Simulation summary

[r2SCAN+rVV10] TcCl₂F₅ [P1̄, #2]: E_form = -1.72 eV per atom
[r2SCAN] V2Co3Ga [Cmmm]: V_zz(V) = -2.62 ×10²¹ V/m², asymmetry parameter η of the V EFG tensor = 0.56, absolute value of eQV_zz/h at the vanadium nucleus = 3.29 MHz, highest-frequency V NQR line = 0.683 MHz, V_zz(Ga) = 5.57 ×10²¹ V/m², asymmetry parameter η of the Ga EFG tensor = 0.37